Calculated properties

- HfMnPt<sub>2</sub> in P4/mmm: PBEsol+SOC magnetization M 0.73 μB/atom